Compound; Method; Valence-band edge of the film above that of the substrate [eV]; Conduction-band edge of the film above that of the substrate [eV]
NaN3(01-12) (R-3m) on MoSe2(0001) (P6_3/mmc); r2SCAN+rVV10 with HSE06 band edges; -0.688; 3.15
Cu2CdSnTe4(001) (I-42m) on GeTe(11-20) (R3m); r2SCAN+rVV10 with HSE06 band edges; 0.105; -0.0880